LaSc3C (space group Pm-3m, No. 221) was studied in DFT (LDA), where its density of states within about 0.2 eV of the Fermi energy equals 1.264 states/eV per atom.